Simulation summary

At the r2SCAN level, V7ZnO16 (Pm, monoclinic) shows a volume of 11.4 Å³/atom.